{"compound": "monoclinic CdSe2TeZn2", "space_group": "Cm", "method": "DFT-r2SCAN", "computed largest eigenvalue gap in the neighborhood of the Fermi level [eV]": 1.326, "computed HOMO-LUMO gap [eV]": 1.326}
{"compound": "HfIr3Ge4", "space_group": "Pm", "method": "PET-OMat-S (machine-learned potential)", "volume [Å3/atom]": 17}
{"compound": "orthorhombic InPoRb (001)", "space_group": "Cmcm", "system": "11.0 Å film", "method": "HSEsol", "remark": "doubtful: this k-mesh is coarse for a metal", "conduction band minimum below the vacuum level [eV]": 2.8}
{"compound": "Sr2Ag2In", "system": "(101) film, about 9 Å thick (on the ordered crystal's own axes), with Ca for the outermost Sr", "method": "HISS", "mean density of states in a window of roughly ±0.2 eV centred on EF [states/eV per atom]": 0.520}
{"compound": "orthorhombic Mo2NbW4", "space_group": "Fmm2", "method": "DFT-r2SCAN", "mean density of states in a window of roughly ±0.2 eV centred on EF [states/eV per atom]": 0.407}
{"compound": "monoclinic ordered Ga0.875Al0.125P", "space_group": "Pm", "system": "neutral P vacancy (site 4 of 6), 32-atom cell", "method": "r²SCAN+rVV10", "net magnetic moment of the simulation cell (spin only) [μB]": 1, "largest local magnetic moment (spin contribution) [μB]": 0.157}
{"compound": "orthorhombic Br5Sn2Tl", "space_group": "Fmmm", "system": "Sb-on-Sn substitution, 1 in 8", "method": "DFT-HSE06", "computed largest eigenvalue gap in the neighborhood of the Fermi level [eV]": 2.084, "computed HOMO-LUMO gap [eV]": 0.000}
{"compound": "monoclinic Mo2Nb2S10W", "space_group": "Cm", "system": "nanosheet, 1 layer", "method": "HSE06+D3(BJ)", "mean density of states in a window of roughly ±0.2 eV centred on EF [states/eV per atom]": 0.228}